When purple plague (AuAl₂) is calculated with GGA-PBEsol, the formation energy is -0.46 eV atom⁻¹. In experiments on it, the formation enthalpy is -0.437 eV/atom (298 K).

We ran DFT-LDA on Fe2GaGe (space group Fm-3m) (remark: doubtful: it includes the strain energy of another functional's geometry) and found that its formation energy is -0.23 eV atom⁻¹.

When LiHg₂InSe₂S₂ (space group C2, no. 5) (1/1 SL) is calculated with MACE-MPA-0 (machine-learned potential), the formation energy is -0.54 eV atom⁻¹.

We ran PET-OMAD-S (machine-learned potential) on ordered IrSi₀.₅Ge₀.₅P (space group Pm, no. 6) (2/2 SL) and found that its formation energy is -0.60 eV atom⁻¹.

We ran MACE-MPA-0 (machine-learned potential) on YInO₃ (space group P6₃/mmc, no. 194) and found that its formation energy is -2.70 eV atom⁻¹.

We ran SCAN on NiPtZn₆ (space group P4/mmm, no. 123) (1/1 SL) (remark: doubtful: it includes the strain energy of another functional's geometry) and found that its formation energy is -0.30 eV atom⁻¹.

When MnCoN₂ (space group P4̄m2, no. 115) (1/1 SL) is calculated with r²SCAN (remark: doubtful), the formation energy is -0.16 eV atom⁻¹.

We ran GGA-PBEsol on α-MoB₂ and found that its formation energy is -0.35 eV atom⁻¹. When it is measured, the formation enthalpy is -96.2 kJ/mol (hexagonal, 298 K).

When BaSr2TeSeS (space group P1) (1 + 1 superlattice) is calculated with r²SCAN, the formation energy is -2.26 eV atom⁻¹.

We ran RPA@PBEsol on La₂CoNi (space group P3̄m1, no. 164) (1/1 SL) (remark: doubtful: it includes the strain energy of another functional's geometry) and found that its formation energy is -0.03 eV atom⁻¹.

When Cu₃Ni₃C₂ (space group R3̄, no. 148) (2/2 SL) is calculated with PET-OMat-S (machine-learned potential), the formation energy is 0.29 eV atom⁻¹.

When ZrPdGa (space group P6₃/mmc, no. 194) is calculated with PET-OMAD-S (machine-learned potential), the formation energy is -0.77 eV atom⁻¹.

When ordered Ba₀.₅Sr₀.₅CaAg (space group C2/m, no. 12) (2/2 SL) is calculated with r²SCAN, the formation energy is -0.15 eV atom⁻¹.

When BaHgGe (space group P6₃/mmc, no. 194) is calculated with MS2 (remark: doubtful: it includes the strain energy of another functional's geometry), the formation energy is -0.60 eV atom⁻¹.

When La₄Zn₂Al (space group R3̄m, no. 166) is calculated with PET-OMat-S (machine-learned potential), the formation energy is -0.21 eV atom⁻¹.

We ran PET-OMat-S (machine-learned potential) on CuRuAl₂ (space group P4/mmm, no. 123) (4/4 SL) and found that its formation energy is -0.44 eV atom⁻¹.